TASK predicts that ZnMoF6 (P4/mmm) (33% unlike-species pairs, P4/mmm ordering) has a density of states within about 0.4 eV of the Fermi energy of 0.287 states/eV per atom, a spin polarization ratio near the Fermi energy of 80.84 % and a maximum site-projected spin moment of 1.974 Bohr magnetons.